Calculated properties

* LiAlS2 in R3m: SevenNet-0 (machine-learned potential) atomic volume 20 Å³ per atom